DFT results

crystal  space group  case  method  surface energy per unit area [J m-2]
CaNiGe  #129  (100)-oriented surface, terminated by a half layer of CaNiGe over CaNiGe  r2SCAN  1.09
YRhIr  Imma  (101) surface, ending in half a plane of Ir over Y  r2SCAN  2.11